Simulation summary

silicon in Fd-3m, under uniaxial strain perpendicular to (100), in-plane lattice parameters fixed by DFT-r2SCAN → distance between the Si-Si neighbours that the load stretches most (at 15% tensile strain) 2.479 Å, distance between the Si-Si neighbours that the load stretches most (at 18% tensile strain) 2.505 Å, distance between the Si-Si neighbours that the load stretches most (at 21% tensile strain) 2.531 Å, distance between the Si-Si neighbours that the load stretches most (at 24% tensile strain) 2.558 Å, distance between the Si-Si neighbours that the load stretches most (at 27% tensile strain) 2.585 Å, distance between the Si-Si neighbours that the load stretches most (at 30% tensile strain) 2.612 Å
cobalt disilicide in Fm-3m, fluorite, under uniaxial compressive stress in the [111] direction by DFT-r2SCAN (remark: past the first instability in r2SCAN) → distance between the Si-Si neighbours that the load stretches most (at 8% compressive strain) 2.734 Å, distance between the Si-Si neighbours that the load stretches most (at 10% compressive strain) 2.757 Å, distance between the Si-Si neighbours that the load stretches most (at 12% compressive strain) 2.783 Å, distance between the Si-Si neighbours that the load stretches most (at 14% compressive strain) 2.798 Å, distance between the Si-Si neighbours that the load stretches most (at 16% compressive strain) 2.821 Å, distance between the Si-Si neighbours that the load stretches most (at 18% compressive strain) 2.859 Å
tungsten disilicide in I4/mmm, C11b structure, uniaxial tension along [100], all other stress components relaxed by DFT-r2SCAN → distance between the Si-Si neighbours that the load stretches most (at 0% tensile strain) 2.628 Å, distance between the Si-Si neighbours that the load stretches most (at 1% tensile strain) 2.636 Å, distance between the Si-Si neighbours that the load stretches most (at 2.5% tensile strain) 2.647 Å, distance between the Si-Si neighbours that the load stretches most (at 5% tensile strain) 2.667 Å, distance between the Si-Si neighbours that the load stretches most (at 7.5% tensile strain) 2.688 Å, distance between the Si-Si neighbours that the load stretches most (at 10% tensile strain) 2.710 Å
titanium disilicide in Fddd, structure type C54, axis convention c > a > b, shear plane (011), shear direction [0-11], other σ_ij = 0 by DFT-r2SCAN → distance between the Si-Si neighbours that the load stretches most (at 17.5% shear strain) 2.712 Å, distance between the Si-Si neighbours that the load stretches most (at 21% shear strain) 2.767 Å, distance between the Si-Si neighbours that the load stretches most (at 24.5% shear strain) 2.825 Å, distance between the Si-Si neighbours that the load stretches most (at 26.2% shear strain) 2.855 Å, distance between the Si-Si neighbours that the load stretches most (at 28% shear strain) 2.886 Å
molybdenum disilicide in I4/mmm, C11b-type structure, uniaxially strained normal to (100), without Poisson contraction by DFT-r2SCAN → distance between the Si-Si neighbours that the load stretches most (at 0% tensile strain) 2.628 Å, distance between the Si-Si neighbours that the load stretches most (at 1.2% tensile strain) 2.641 Å, distance between the Si-Si neighbours that the load stretches most (at 3% tensile strain) 2.660 Å, distance between the Si-Si neighbours that the load stretches most (at 6% tensile strain) 2.693 Å, distance between the Si-Si neighbours that the load stretches most (at 9% tensile strain) 2.727 Å, distance between the Si-Si neighbours that the load stretches most (at 12% tensile strain) 2.761 Å